First-principles data

At the r²SCAN+rVV10 level, the reaction SiH3(NiPr2) → SiH2(NiPr2)* + H* (SiH3(NiPr2) = (diisopropylamino)silane) at a full inhibitor layer of butanethiol (bound by BuSH → C4H9S* + ½ H2; 6.1 per nm²), less one molecule per cell, on clean W(110) (simulation cell cross-section 1.48 nm²) (remark: the reference layer relaxed to a lower form) shows a Bader partial charge on the reacting W atom in the transition-state structure of 0.14 e, a Bader partial charge on the reacting Si atom in the transition-state structure of 1.94 e and a Bader partial charge on the reacting H atom in the transition-state structure of -0.40 e.